Calculated properties

* a-Ga₂O₃, Ga atom (bonded to 4 O; to 5 O without the defect; 2.38 Å from the defect) at an O vacancy (charge +2; the missing O was bonded to 3 Ga; nearest metals Ga at 2.4 Å, Ga at 2.4 Å, Ga at 3.0 Å, Ga at 3.2 Å and Ga at 3.5 Å): HSE06 on r2SCAN geometries (remark: such values missed their lab check; a learned potential made the glass; includes a lasting rearrangement of the glass; the sign means little, as η is near 1) ⁷¹Ga quadrupole coupling C_Q (eQV_zz/h) 22.7 MHz
* amorphous InGaZnO₄ cooled from the melt at 270 K/ps, O atom (neighbours Ga at 1.77 Å (which has 4 O), Ga at 1.86 Å (4 O), In at 2.10 Å (5 O); 3.3 Å from the defect) at an O vacancy (charge +2; the missing O was bonded to 1 In and 2 Ga; nearest metals Ga at 2.1 Å, In at 2.2 Å, Ga at 2.4 Å, Zn at 3.0 Å and Ga at 3.0 Å): LAK ΔSCF on r2SCAN geometries (remark: not checked against measurements; a learned potential made the glass; includes a lasting rearrangement of the glass; without the cell's charged background, about 0.2 eV higher per unit of positive charge) O 1s chemical shift in binding energy, referenced to the average of all O sites in the defect-free film 1.19 eV
* OH/NH-covered β-Si₃N₄(0001), with 6.0 OH nm⁻² and 6.0 NH nm⁻², inhibitor layer of (dimethylamino)trimethylsilane (bound by SiMe3(NMe2) + H* → SiC3H9* + C2H7N), 1.50 nm² supercell: HSE06-D3(BJ)//r2SCAN+rVV10 (remark: r2SCAN+rVV10 missed its lab check on layers' densities and losses; the slab has a lower form) saturation coverage, until sites run out or further molecules gain over 0.5 eV less than the first 2.0 molecules per nm²
* Ta (space group Im-3m), free-standing 0.67 nm thick (111) film, 7 atomic layers: RPBE on rescaled r2SCAN geometries (remark: this method missed its lab check on elements' work functions) WF 3.62 eV
* uncovered Pt(111) substrate, one impact of a neutral 6.8 eV Xe atom, projectile launched 45° from the normal, aimed to miss one top-layer platinum atom by 1.72 Å and another by 1.99 Å, 0 K substrate, taken when the projectile feels the strongest force: r2SCAN+rVV10 on r2SCAN geometries (remark: not checked against measurements; one trajectory, not a mean) PE vs. resting slab + distant projectile 1.82 eV
* (101) surface of α-cristobalite SiO₂ with a single-silanol density of 4.9 nm⁻², etch step (*O)3Si(SH) + HF(g) → (*O)3SiF + H2S(g) (HF replacing SH), 1.63 nm² surface cell: HSE06-D3(BJ)//r2SCAN+rVV10 with a ωB97M-V cluster correction (remark: r2SCAN+rVV10 missed its lab check on barriers) E_a (from the adsorbed state) 1.56 eV, barrier height relative to the separated reactants 1.11 eV, ΔE‡_rev (adsorbed products → TS) 2.09 eV
* thermal ALD of Ir on Ir(211) from Ir(CH2CHCH2)3, then O3, doses: 10 Pa for 2 s then 100 Pa for 10 s, with 5 s purges: a mean-field microkinetic model on optB88-vdW//rev-vdW-DF2 (worse than guessing on published processes) (remark: this model missed its lab check; every site acts as a step edge in the model; the precursor already loosens a ligand as it lands; the model has no sink for the precursor's carbon, so any that stays limits growth; saturation is unsure, as dense layers rebuild the surface; self-limited growth; growth that counts as self-limited may still rise with the dose) net Ir growth per cycle at 300 °C 28 atoms/nm²
* amorphous HfO2 with 6.7 OH per nm², (tert-butyl)(dimethylamino)dimethylsilane adsorbed, 1.19 nm² cell: optB88-vdW//r2SCAN+rVV10 (remark: not checked against measurements; one patch of a glass that a learned potential made) molecular adsorption energy (negative if bound) -1.27 eV